## rhombohedral CoV3Hf2 (space group R-3m), -2% [11-20] uniaxial strain
HSEsol results
density of states N(E) averaged over approximately E_F ± 0.2 eV: 0.311 states/eV per atom
strain energy: 3.073 meV per atom
uniaxial stress (tension positive): -3.092 GPa